Compound  Space group  Method  Remark  Result
hexagonal Sc₂AsSe  P6₃/mmc  the RPA on formation and cohesion (on r2SCAN's orbitals)  from grey As  E_f (RPA) -1.68 eV per atom
tetragonal Ba-Pd-Ag compound BaPd₄Ag₈  I4/mmm  the RPA on formation and cohesion (on r2SCAN's orbitals)  -  E_f (RPA) -0.16 eV per atom; E_coh (RPA) 3.09 eV per atom
cubic InCr₄S₈ (indium chromium sulfide)  F4̄3m  the RPA on formation and cohesion (on r2SCAN's orbitals)  from fcc In  E_f (RPA) -0.86 eV per atom
Zr3O  R-3c  the RPA on formation and cohesion (on r2SCAN's orbitals)  from hcp Zr  E_f (RPA) -1.49 eV per atom